| Compound | Space group | Theory | Calculated band-gap energy [eV] |
|---|---|---|---|
| BaZn<sub>2</sub>Ga<sub>2</sub>N<sub>4</sub> | Cm | r2SCANh | 2.4 |
| RbAuO2 | Cmcm | hybrid DFT (HSE06) | 3.3 |
| MnTi<sub>2</sub>O<sub>4</sub> | P4<sub>1</sub> | r2SCAN+U+rVV10 | 1.1 |
| orthorhombic LaTaO<sub>4</sub> | - | hybrid DFT (HSE06) | 5.1 |